DFT results

Calculations on the reaction [C6H6N]* + HfCl4 → Cl* + [C6H6N]HfCl3 at a full inhibitor layer of aniline (bound by aniline → C6H6N* + ½ H2; 4.5 per nm²) on pristine TiN(100) (A = 1.78 nm² per cell) with r2SCAN+rVV10 (remark: not checked against measurements; in the adsorbed product the ligand only bridges to the surface; other bonds change too) yield a reaction energy with the products still adsorbed, referenced to the separated reactants of 0.29 eV.

With r2SCAN on HSE06 geometries, we obtain for a pair made of a substitutional In impurity and a substitutional In impurity in diamond cubic silicon (No. 227) (charge -1, spin 1/2, about D3d symmetry, nucleus: Si with 4 Si at 2.34 to 2.37 Å, 3.71 Å from the atom with the most spin, mean of 6 alike) (remark: the isotropic part lacks core polarization) a ²⁹Si a_iso of -19.8 MHz and an anisotropic part b of the silicon-29 hyperfine interaction (where A∥ = a + 2b) of -2.99 MHz.

With DFT (r2SCAN), we obtain for an In atom (bonded to 5 O; 3.84 Å from the defect) at an O vacancy holding one H (charge -1; as H on metal; the missing O was bonded to 1 In, 1 Ga and 1 Zn; nearest metals Zn at 1.5 Å, Ga at 1.9 Å, In at 2.2 Å, Zn at 2.7 Å and In at 3.1 Å) in low-density amorphous InGaZnO4 (5.24 g/cm³) (remark: not checked against measurements; a learned potential made the glass; metals trap two of the electrons, and in HSE06 such forms are almost never as stable as charge +1; without the cell's charged background, about 0.2 eV higher per unit of positive charge; with the core hole its sign may differ) an initial-state indium 1s core-electron binding energy minus its mean value in the film without defects of 0.13 eV and an initial-state In 1s core-level binding energy shift relative to the same atom in the defect-free structure of -0.14 eV.

Calculations on the gas-phase reaction Al(CH3CH(CH3)O)(CH3)2 + Si(OH)3(Si(OH)3) → Al(Si(OH)3)(CH3)2 + Si(OH)3(OCH(CH3)2) (second reactant: a molecular model of an oxygen vacancy, which is an Si-Si bond; surface modeled: silica) with r2SCAN-D4//ωB97X-D3(BJ) (remark: not checked against measurements; another of the model's groups binds in the highest saddle, which may lie too low) yield an enthalpy of the singlet transition state for step 2 of 2 relative to the separated reactants at 298 K of -28.9 kJ/mol.

Calculations on hexagonal GaN (P63mc) in which Si substitutes for 1.39% of the Ga (dopant concentration 6.1×10²⁰ cm⁻³) (periodic dopants in charge state q = 0, undoped lattice parameters from r2SCAN, w/o SOC) with LAK on r2SCAN geometries (remark: the same calculation in HSE06 missed its lab check) yield a calculated doping-induced change in the separation of the host-like conduction and valence band edges of -0.004 eV.

Calculations on the band of the symmetric Si-Cl stretch of Cl bonded to Si (mixed with the skeletal bend at Si bonded to C, two Cl and O; one mode per cell) at the reacting site after the step O-H* + Si(nPr)Cl3 → O-Si(nPr)Cl2* + HCl on α-cristobalite SiO2(101) with a single-silanol density of 4.9 nm⁻² (in-plane cell area of 1.6 nm²) with DFT (PBEsol) (remark: not checked against measurements; the product may have lower forms) yield an out-of-plane IR intensity per cell of 12 km/mol.

With LAK on r2SCAN geometries, we obtain for the amorphous form of Ga2O3 (no defects) (remark: such values missed their lab check; a learned potential made the glass) a ¹⁷O NMR quadrupolar coupling C_Q (mean absolute value, averaged over 4 melt-quench models) of 4.77 MHz, a ¹⁷O NMR quadrupolar coupling C_Q (mean absolute value, minimum over 4 melt-quench models) of 4.68 MHz, a maximum over 4 quenched structures of the average absolute quadrupolar coupling C_Q for ¹⁷O of 4.88 MHz, a scatter (1σ) of the mean size of the quadrupole coupling C_Q of ¹⁷O (over 4 quenched samples) of 0.08 MHz, a mean size of the quadrupole coupling C_Q of ⁷¹Ga (mean over 4 quenched samples) of 16.5 MHz and a mean size of the quadrupole coupling C_Q of ⁷¹Ga (lowest of 4 quenched samples) of 16.1 MHz.

With LC-ωPBE-D3(BJ)/SMD//B3LYP-D4, we obtain for Si–N bond cleavage in Si(NHSiH3)(OSiH3)(OH)-NHSiH3 (silicon oxynitride cluster model) via acid hydrolysis with H3O⁺ in water (3 extra explicit H2O, [etchant] = 1 M, associative pathway) (remark: this method missed its lab check; the change with temperature is unreliable; ωB97M-V's Si-N barriers are far below those from measured etch rates) a log10 of the Eyring rate constant per bond (s⁻¹) at 80 °C and 1 M etchant of 3.7 and a log10 of the Eyring rate constant per bond (s⁻¹) at 160 °C and 1 M etchant of 3.2.

With DFT (r2SCAN), we obtain for interstitial N at the (131) twin boundary in C54 TiSi2 (1.37 solute atoms per nm², with a the shortest axis and c the longest) a smallest distance between an nitrogen atom and any silicon atom of 1.81 Å, a smallest distance between an nitrogen atom and any titanium atom of 2.04 Å, a Bader partial charge on the N solute of -2.32 e and a dilation normal to the GB plane relative to the clean GB of 0.07 Å.

With DFT (r2SCAN), we obtain for a Si dangling bond (backed by three Si, a centre of the Pb family) with added S near the interface of Si4O5N2/Si(001) (0.9 Å on the silicon side of interface no. 1) (remark: one site in one model; the site was built around H, so may be tight; a lower structure may be missing; the passivant also bonds to other atoms; a nearby site is lower; a lower state of another sort isn't counted; not checked against measurements) an E_bind of S (isolated-atom reference, positive = stable against loss of the atom), same charge 0 with and without the atom of 2.60 eV.

With scalar-relativistic MP2, we obtain for an isolated pair of neutral Kr and Ag atoms (lowest electronic state found, head-on collision, by centre-of-mass energy) (remark: not checked against measurements) a distance of closest approach at 3000 eV of 0.4707 Å.

Calculations on the gas-phase dissociation ReO3F → ReO3 + F with B2GP-PLYP-D3(BJ)//ωB97X-D3(BJ) (remark: not checked against measurements) yield a BDE at 0 K of 5.53 eV.

With rev-vdW-DF2, we obtain for the band of the O-H stretch of hydrogen-bonded OH bonded to two Hf (the lower in wavenumber of 2 such; one mode per cell) on amorphous HfO2 surface carrying 6.7 × 10¹⁴ OH/cm² (in-plane cell area of 1.2 nm²) (remark: such values missed their lab check in r2SCAN+rVV10; one small patch, and a learned potential made the glass) a band position (harmonic approximation) of 2505 cm^-1.

With HISS, we obtain for Re on Zr's site in monoclinic ZrO2 (P21/c) (net spin 2 μB at charge -1 and 1 μB at charge -2, in a metastable form at charge -1) (remark: one charge is never the lowest (negative U); the spin is unsure; this method missed its lab check) a (-1/-2) double acceptor level above the valence band of 5.81 eV and a (-1/-2) double acceptor level below the conduction band of 0.33 eV.

Calculations on a Cl atom (bonded to In of the surface) of the adsorbed product of the step HfCl4 → HfCl3* + Cl* on pristine InP(110) (at a coverage of 0.68/nm²) with r2SCAN+rVV10 (remark: the product may have lower forms) yield an adsorbate–surface Cl–In bond length of 2.38 Å and a Δz above the uppermost heavy atom of the adsorbate-free surface of 1.6 Å.

Calculations on interstitial Co in 4H-silicon carbide (lowest-energy configuration for each charge state) with DFT (r2SCAN) (remark: not checked against measurements) yield a relaxation volume for q = +1, E_F at the VBM of 8.0 Å^3, a relaxation volume (charge state +1, electron reservoir at the CBM) of 8.4 Å^3, a strain derivative of the defect formation energy, dE_f/dε, for biaxial tension in the (001) plane, q = +1, E_F at the VBM of -278 meV/% and a formation energy change per unit tensile strain under [100] uniaxial stress, q = +1, E_F at the valence band maximum of -111 meV/%.

With HSE06 on r2SCAN+rVV10 geometries, we obtain for calcium-doped HfO2 in the polar Pca2_1 phase, Ca on 3.12% of cation sites with compensating V_O on 1.56% of O sites ((001) film under -3% biaxial strain, one quasirandom Hf31CaO63 supercell, lowest of the unconstrained polarization-reversal paths found, 32 f.u. reversed) a calculated band gap (at the transition state) of 5.4 eV.

Calculations on a Zn atom (bonded to 4 O; 2.72 Å from the defect) at interstitial H (charge -1; as H on metal; nearest metals Ga at 1.7 Å, In at 1.9 Å, Zn at 2.7 Å, In at 3.1 Å and Zn at 3.2 Å) in amorphous In-Ga-Zn oxide (In:Ga:Zn = 1:1:2) with DFT (r2SCAN) (remark: not checked against measurements; a learned potential made the glass; usually not the lowest form at this charge; without the cell's charged background, about 0.2 eV higher per unit of positive charge; with the core hole its sign may differ) yield an initial-state zinc 1s core-electron binding energy minus its mean value in the film without defects of 0.26 eV and an initial-state Zn 1s core-level binding energy shift relative to the same atom in the defect-free structure of 0.08 eV.

With DFT (r2SCAN), we obtain for interstitial C in β-silicon nitride (No. 176) (charge +3, Cs symmetry, local vibrational mode: the highest of 3) a change in harmonic wavenumber when the defect's carbon-12 atom is replaced by carbon-13 of -30.3 cm^-1.

Calculations on gaseous IrF(CO)2⁻ (doublet, anion of: dicarbonylfluoroiridium) with ωB97X-D3(BJ) yield a Hirshfeld charge on Ir of -0.09 e, a Hirshfeld charge on F of -0.41 e, a min. signed Hirshfeld charge on one CO ligand of -0.27 e, a most positive Hirshfeld charge on a single CO ligand of -0.23 e, a spin population (Hirshfeld) of the iridium atom of 0.56 and a spin population (Hirshfeld) of the fluorine atom of 0.06.

Calculations on a free pair of neutral zinc and silver atoms (lowest state found, referenced to the free atoms) with scalar-relativistic PBE0 (remark: not checked against measurements) yield an interaction energy at a separation of 0.7 Å of 637.5 eV, an interaction energy at a separation of 0.8 Å of 388.1 eV, an interaction energy at a separation of 0.9 Å of 244.5 eV, an interaction energy at a separation of 1 Å of 156.6 eV, an interaction energy at a separation of 1.1 Å of 100.9 eV and an interaction energy at a separation of 1.2 Å of 63.96 eV.

Calculations on Rh_Cu at the (111) intrinsic stacking fault in copper (Cu) (No. 225) with PBEsol on r2SCAN geometries (remark: not checked against measurements) yield a segregation energy at the site closest to the fault plane (negative = bound) of 0.021 eV and an E_seg at the most stable site near the fault, negative for binding of -0.010 eV.

Calculations on one Na atom on free-standing monolayer 1H-MoTe2 with one Te vacancy in the upper face with rev-vdW-DF2 on r2SCAN+rVV10 geometries (remark: not checked against measurements) yield an energy barrier for penetration through the sheet from above, measured from the landing site of 3.96 eV and a permeation barrier through the sheet from the lower side, relative to the adsorption site where the atom lands of 3.96 eV.

With optB88-vdW//rev-vdW-DF2, we obtain for the reaction Co(iPr-amd)* + O* → Co(CH3CH(CH2)NC(CH3)NCH(CH3)CH3)* + OH* on Co(0001) (iPr-amd: N,N'-diisopropylacetamidinate) (remark: the same calculation in rev-vdW-DF2 missed its lab check) an E_TS − E_IS, with the reactants adsorbed separately as the initial state of 1.60 eV.

Calculations on a free-standing (-111) film of 6 cation layers cut from monoclinic (P21/c) Hf0.5Zr0.5O2 (Hf and Zr in alternate planes, bare, doped with 2 La for Hf and 1 O vacancy per 44 Å² cell, dopants in the outermost cation layer) with PBEsol on r2SCAN+rVV10 geometries (remark: not checked against measurements) yield a La solution energy with hexagonal La2O3 as reactant and monoclinic HfO2 as product of -0.534 eV per La and a change in the vacuum level difference across the slab relative to the undoped slab (surface closer to the dopants minus surface farther away) of -1.53 eV.

With PBE0-D3(BJ)/SMD//B3LYP-D4 with no outer waters, we obtain for NCS⁻ binding to [Ga(H2O)6]³⁺ in water (giving [Ga(NCS)(H2O)5]²⁺ + H2O) (ligand, in any protonation state: thiocyanate) (remark: the same calculation in ωB97M-V/SMD missed its lab check; the method's mean absolute error on like measurements is 8.8 log units) a log10 of the complex formation constant at 25 °C of 10.4.

Calculations on Lu3BC3 (No. 63) (r2SCAN-relaxed structure, a < b < c) with hybrid DFT (HSE06) yield a specific Sharvin conductance, (001) plane of 0.0729 ×10¹⁵ S/m², a specific Sharvin conductance, (100) plane of 0.0878 ×10¹⁵ S/m², a specific Sharvin conductance, (010) plane of 0.0849 ×10¹⁵ S/m², a specific Sharvin conductance, (110) plane of 0.0940 ×10¹⁵ S/m², a specific Sharvin conductance, (101) plane of 0.0891 ×10¹⁵ S/m² and a specific Sharvin conductance, (011) plane of 0.0867 ×10¹⁵ S/m².

With transition-state theory on rev-vdW-DF2//r2SCAN+rVV10, we obtain for the reaction MoCl5 → MoCl4* + Cl* at a full inhibitor layer of methanesulfonic acid (bound by MeSO3H + OH* → CH3SO3* + H2O; 3.6 per nm²), less one molecule per cell, on non-crystalline Al2O3 with 7.2 surface OH groups per square nanometer (1.11 nm² slab cell, gas phase at 10 Pa) (remark: not checked against measurements; an unconfirmed saddle; one patch of a glass that a learned potential made; the slab has a lower form; with estimated vibrations) a log10(k/s⁻¹) from the adsorbed state at 400 °C of 6.2.

With rev-vdW-DF2, we obtain for Si2I6(cr) (crystalline molecular solid, R-3 symmetry, primitive-cell Z = 1) (remark: this method missed its lab check on differences between like compounds; melting and decomposition are ignored; this functional's sublimation energies depend on the pseudopotentials) a decadic logarithm of the saturation pressure p_sat in Pa at 25 °C of -4.7, a decadic logarithm of the saturation pressure p_sat in Pa at 125 °C of 0.2, a decadic logarithm of the saturation pressure p_sat in Pa at 175 °C of 1.9, a decadic logarithm of the saturation pressure p_sat in Pa at 225 °C of 3.2 and a sublimation temperature T_sub at a vapour pressure of 1 mmHg of 457 K.

Calculations on 2L PtS2 with antiparallel AbC-AcB stacking order (anions in capital letters, lowest plane first, field D/ε0 applied along the stacking axis, positive bottom to top, atoms not allowed to move, steps give the vacuum over the slab relative to that under it, omitting the drop the field alone would produce) with HSE06 on r2SCAN+rVV10 geometries (remark: not checked against measurements) yield an electrostatic potential step at D/ε_0 = -2 V/nm of -1694.3 mV, an electrostatic potential step at D/ε_0 = 0 V/nm of 91.8 mV and an electrostatic potential step at D/ε_0 = 2 V/nm of 1877.9 mV.

Calculations on the gas-phase reaction Rh(hfac)(CO)2 + H2 → RhH(CO)2 + Hhfac (hfac: hexafluoroacetylacetonato) with r2SCAN-D4//PBE0-D3(BJ) (remark: not checked against measurements; the saddle lies below the separated products; oxidative addition wasn't searched) yield an enthalpy of activation at 298 K (one step, relative to separated reactants) of 100.9 kJ/mol.

Calculations on the reaction Si-CH3 + NH3 → Si-NH2 + CH4 of one molecule with one Si-CH3 bond in Si27C18O45H54 supercell representing low-k OSG (SiCOH) with 2 terminal methyls per 3 Si (1.83 Å bond selected for a low-energy activated complex, first shell of 3 O and 1 C for the attacked Si, 3 H and 1 Si for the leaving C, Si–C–neighbor angles 110°, 110°, 112°) with rev-vdW-DF2 on r2SCAN+rVV10 geometries (remark: not checked against measurements; the glass is a bond-switching model) yield an energy of the pre-reaction complex relative to the gas-phase molecule and the bare glass of 0.34 eV.